DFT results

| Crystal | Case | Method | Remark | Total energy referenced to the monoclinic film [meV per formula unit] |
|---|---|---|---|---|
| Pca2₁ ZrO2 with 12.5% Al on cation sites, compensated by vacancies on 3.12% of O sites | polar-phase (001) in-plane lattice, ε∥ = +2%, this phase in its lowest-energy epitaxial orientation, single quasirandom Zr28Al4O62 supercell | DFT (LDA) | not checked against measurements; the best-oriented polar phase is strongly distorted | 32.7 |
| tetragonal (P42/nmc) Hf0.5Zr0.5O2 with Al on 12.5% of the cation sites and compensating vacancies on 3.12% of the O sites | clamped to the polar phase's (111) plane at +2% biaxial strain, in its own lowest orientation, one quasi-random Hf14Zr14Al4O62 cell | HSE06 on r²SCAN+rVV10 geometries | the same calculation in r2SCAN+rVV10 missed its lab check; the tetragonal cell is distorted, and is tetragonal only on average | -37.0 |